Compound	Symmetry	Method	Energy of mixing from ZnS and CdS in the F-43m structure [meV/atom]
Zn3CdS4	P-43m	Stillinger-Weber (force field)	9.970